Simulation summary

r²SCAN+rVV10 gives the etch step *Rh + *Br → RhBr(g) (the Rh is an adatom, and takes Br from the terrace) on Rh(111) with 1.0 Br/nm² on the terrace (0.99 nm² supercell) (remark: r2SCAN+rVV10's magnetism here may be an artefact) a rhodium-bromine distance in the transition-state geometry, for the bond that forms of 2.99 Å, a length of the shortest of 3 scissile Rh-Br bonds in the transition-state geometry of 2.54 Å, a length of the longest of 3 scissile Rh-Br bonds in the transition-state geometry of 4.23 Å and a lower limit of the imaginary vibrational frequency at the transition state of 44 cm⁻¹.